DFT results

LAK on r2SCAN geometries run on non-crystalline InGaZnO₄, O atom (bonded to 1 In, 1 Ga and 1 Zn; 3.65 Å from the defect) at interstitial H (charge +1; as a hydroxyl; nearest metals Ga at 2.4 Å, Ga at 2.6 Å, In at 2.7 Å, In at 2.8 Å and In at 2.8 Å) (remark: such values missed their lab check; a learned potential made the glass) finished: quadrupole coupling C_Q of ¹⁷O = 5.13 MHz